{"compound": "rhombohedral SnMnTe2", "space_group": "R-3m, rhombohedral", "method": "r2SCAN+rVV10", "remark": "metallic, and in good metals electrons carry most of the heat", "K/μ": 1.89, "longitudinal speed of sound [km s⁻¹]": 3.68, "transverse acoustic velocity [km s⁻¹]": 2.05, "average acoustic velocity [km s⁻¹]": 2.28, "Debye temperature [K]": 224, "κ_L,min [W m-1 K-1]": 0.47}
{"compound": "monoclinic Ga2Y6S", "space_group": "P2_1/c, monoclinic", "method": "r2SCAN", "remark": "metallic, and in good metals electrons carry most of the heat", "K/μ": 1.70, "longitudinal speed of sound [km s⁻¹]": 4.68, "transverse acoustic velocity [km s⁻¹]": 2.69, "average acoustic velocity [km s⁻¹]": 2.98, "Debye temperature [K]": 296, "κ_L,min [W m-1 K-1]": 0.62}
{"compound": "monoclinic TiZrO4", "space_group": "P2/c, monoclinic", "method": "r2SCAN", "K/μ": 2.32, "longitudinal speed of sound [km s⁻¹]": 7.75, "transverse acoustic velocity [km s⁻¹]": 4.05, "average acoustic velocity [km s⁻¹]": 4.53, "Debye temperature [K]": 615, "κ_L,min [W m-1 K-1]": 1.8}
{"compound": "trigonal TaCaAsO6", "space_group": "P-31c, trigonal", "method": "r2SCAN", "K/μ": 2.05, "longitudinal speed of sound [km s⁻¹]": 5.84, "transverse acoustic velocity [km s⁻¹]": 3.17, "average acoustic velocity [km s⁻¹]": 3.54, "Debye temperature [K]": 455, "κ_L,min [W m-1 K-1]": 1.3}
{"compound": "Pd2HfGa", "space_group": "P63/mmc", "method": "r2SCAN", "remark": "metallic, and in good metals electrons carry most of the heat", "K/μ": 2.94, "longitudinal speed of sound [km s⁻¹]": 4.63, "transverse acoustic velocity [km s⁻¹]": 2.24, "average acoustic velocity [km s⁻¹]": 2.51, "Debye temperature [K]": 292, "κ_L,min [W m-1 K-1]": 0.77}
{"compound": "Sr3MgAl8", "space_group": "R3m", "method": "r2SCAN", "remark": "metallic, and in good metals electrons carry most of the heat", "K/μ": 2.33, "longitudinal speed of sound [km s⁻¹]": 5.23, "transverse acoustic velocity [km s⁻¹]": 2.73, "average acoustic velocity [km s⁻¹]": 3.06, "Debye temperature [K]": 323, "κ_L,min [W m-1 K-1]": 0.75}
{"compound": "AuCrS4", "space_group": "P2/m", "method": "r2SCAN", "K/μ": 1.37, "longitudinal speed of sound [km s⁻¹]": 4.42, "transverse acoustic velocity [km s⁻¹]": 2.69, "average acoustic velocity [km s⁻¹]": 2.97, "Debye temperature [K]": 328, "κ_L,min [W m-1 K-1]": 0.75}
{"compound": "orthorhombic Pd2NbTaB2", "space_group": "Amm2, orthorhombic", "method": "r2SCAN", "remark": "metallic, and in good metals electrons carry most of the heat", "K/μ": 2.01, "longitudinal speed of sound [km s⁻¹]": 6.05, "transverse acoustic velocity [km s⁻¹]": 3.31, "average acoustic velocity [km s⁻¹]": 3.69, "Debye temperature [K]": 475, "κ_L,min [W m-1 K-1]": 1.3}
{"compound": "hexagonal Au2Ca", "space_group": "P6_3/mmc, hexagonal", "method": "r2SCAN", "remark": "metallic, and in good metals electrons carry most of the heat", "K/μ": 5.42, "longitudinal speed of sound [km s⁻¹]": 2.83, "transverse acoustic velocity [km s⁻¹]": 1.09, "average acoustic velocity [km s⁻¹]": 1.24, "Debye temperature [K]": 130, "κ_L,min [W m-1 K-1]": 0.35}
{"compound": "orthorhombic MnLaC2", "space_group": "Amm2, orthorhombic", "method": "r2SCAN", "remark": "metallic, and in good metals electrons carry most of the heat", "K/μ": 1.49, "longitudinal speed of sound [km s⁻¹]": 6.20, "transverse acoustic velocity [km s⁻¹]": 3.69, "average acoustic velocity [km s⁻¹]": 4.08, "Debye temperature [K]": 497, "κ_L,min [W m-1 K-1]": 1.3}
{"compound": "triclinic C14H24N6Rb2", "space_group": "P-1, triclinic", "method": "r2SCAN+rVV10", "K/μ": 2.01, "longitudinal speed of sound [km s⁻¹]": 3.82, "transverse acoustic velocity [km s⁻¹]": 2.09, "average acoustic velocity [km s⁻¹]": 2.33, "Debye temperature [K]": 336, "κ_L,min [W m-1 K-1]": 1.0}
{"compound": "triclinic AgSiF6", "space_group": "P-1, triclinic", "method": "r2SCAN", "K/μ": 1.77, "longitudinal speed of sound [km s⁻¹]": 3.73, "transverse acoustic velocity [km s⁻¹]": 2.12, "average acoustic velocity [km s⁻¹]": 2.35, "Debye temperature [K]": 306, "κ_L,min [W m-1 K-1]": 0.84}
{"compound": "triclinic SnGaIn6", "space_group": "P-1, triclinic", "method": "r2SCAN", "remark": "metallic, and in good metals electrons carry most of the heat", "K/μ": 4.51, "longitudinal speed of sound [km s⁻¹]": 2.82, "transverse acoustic velocity [km s⁻¹]": 1.17, "average acoustic velocity [km s⁻¹]": 1.32, "Debye temperature [K]": 133, "κ_L,min [W m-1 K-1]": 0.33}
{"compound": "orthorhombic Al5MgSc6", "space_group": "Cmmm, orthorhombic", "method": "r2SCAN", "remark": "metallic, and in good metals electrons carry most of the heat", "K/μ": 1.60, "longitudinal speed of sound [km s⁻¹]": 6.84, "transverse acoustic velocity [km s⁻¹]": 4.00, "average acoustic velocity [km s⁻¹]": 4.43, "Debye temperature [K]": 489, "κ_L,min [W m-1 K-1]": 1.1}
{"compound": "tetragonal ZnSiN2", "space_group": "I-42d, tetragonal", "method": "r2SCAN", "K/μ": 1.69, "longitudinal speed of sound [km s⁻¹]": 8.87, "transverse acoustic velocity [km s⁻¹]": 5.10, "average acoustic velocity [km s⁻¹]": 5.66, "Debye temperature [K]": 776, "κ_L,min [W m-1 K-1]": 2.3}
{"compound": "monoclinic RuMg2Na3O6", "space_group": "C2/m, monoclinic", "method": "r2SCAN", "K/μ": 1.44, "longitudinal speed of sound [km s⁻¹]": 7.25, "transverse acoustic velocity [km s⁻¹]": 4.36, "average acoustic velocity [km s⁻¹]": 4.82, "Debye temperature [K]": 652, "κ_L,min [W m-1 K-1]": 1.8}
{"compound": "monoclinic Ga2Zn3Te6", "space_group": "C2, monoclinic", "method": "r2SCAN+rVV10", "K/μ": 1.77, "longitudinal speed of sound [km s⁻¹]": 3.57, "transverse acoustic velocity [km s⁻¹]": 2.03, "average acoustic velocity [km s⁻¹]": 2.25, "Debye temperature [K]": 218, "κ_L,min [W m-1 K-1]": 0.45}
{"compound": "triclinic Ta2Se9", "space_group": "P-1, triclinic", "method": "r2SCAN+rVV10", "K/μ": 1.79, "longitudinal speed of sound [km s⁻¹]": 2.48, "transverse acoustic velocity [km s⁻¹]": 1.40, "average acoustic velocity [km s⁻¹]": 1.56, "Debye temperature [K]": 157, "κ_L,min [W m-1 K-1]": 0.34}
{"compound": "tetragonal SnGa3Ru4", "space_group": "P4/mmm, tetragonal", "method": "r2SCAN", "remark": "metallic, and in good metals electrons carry most of the heat", "K/μ": 2.37, "longitudinal speed of sound [km s⁻¹]": 5.63, "transverse acoustic velocity [km s⁻¹]": 2.93, "average acoustic velocity [km s⁻¹]": 3.27, "Debye temperature [K]": 402, "κ_L,min [W m-1 K-1]": 1.1}
{"compound": "tetragonal AlNi6Ti", "space_group": "P4/mmm, tetragonal", "method": "r2SCAN", "remark": "metallic, and in good metals electrons carry most of the heat", "K/μ": 2.08, "longitudinal speed of sound [km s⁻¹]": 6.57, "transverse acoustic velocity [km s⁻¹]": 3.56, "average acoustic velocity [km s⁻¹]": 3.97, "Debye temperature [K]": 529, "κ_L,min [W m-1 K-1]": 1.5}
{"compound": "tetragonal Ni5MgSc4", "space_group": "P4/mmm, tetragonal", "method": "r2SCAN", "remark": "metallic, and in good metals electrons carry most of the heat", "K/μ": 2.25, "longitudinal speed of sound [km s⁻¹]": 5.69, "transverse acoustic velocity [km s⁻¹]": 3.01, "average acoustic velocity [km s⁻¹]": 3.36, "Debye temperature [K]": 404, "κ_L,min [W m-1 K-1]": 1.1}
{"compound": "tetragonal Ti2BaP2O", "space_group": "P4/mmm, tetragonal", "method": "r2SCAN", "remark": "metallic, and in good metals electrons carry most of the heat", "K/μ": 1.98, "longitudinal speed of sound [km s⁻¹]": 5.58, "transverse acoustic velocity [km s⁻¹]": 3.07, "average acoustic velocity [km s⁻¹]": 3.42, "Debye temperature [K]": 381, "κ_L,min [W m-1 K-1]": 0.91}
{"compound": "rhombohedral Al3NiZr2", "space_group": "R-3m, rhombohedral", "method": "r2SCAN", "remark": "metallic, and in good metals electrons carry most of the heat", "K/μ": 1.38, "longitudinal speed of sound [km s⁻¹]": 6.93, "transverse acoustic velocity [km s⁻¹]": 4.21, "average acoustic velocity [km s⁻¹]": 4.65, "Debye temperature [K]": 543, "κ_L,min [W m-1 K-1]": 1.3}
{"compound": "monoclinic Sc6As2Te3Se", "space_group": "C2/m, monoclinic", "method": "r2SCAN", "remark": "metallic, and in good metals electrons carry most of the heat", "K/μ": 1.56, "longitudinal speed of sound [km s⁻¹]": 5.18, "transverse acoustic velocity [km s⁻¹]": 3.05, "average acoustic velocity [km s⁻¹]": 3.38, "Debye temperature [K]": 354, "κ_L,min [W m-1 K-1]": 0.78}